LAK on r2SCAN geometries gives an In atom (bonded to 4 O; to 5 O without the defect; 2.23 Å from the defect) at an O vacancy (charge 0; the missing O was bonded to 2 In and 1 Ga; nearest metals Ga at 1.6 Å, In at 2.0 Å, In at 2.2 Å, Ga at 3.0 Å and In at 3.5 Å) in a-InGaO (In:Ga = 3:1) (remark: such values missed their lab check, which had only other elements; a learned potential made the glass) a quadrupole coupling constant C_Q of ¹¹⁵In of -215 MHz.